First-principles data

Calculations on Al on Si's site next to C on N's site in Si2N2O [Cmc21] (charge 0, C1 symmetry) with RPBE at r2SCAN's lattice yield an average distance between the defect C atom and 2 neighboring Si atoms of 1.818 Å.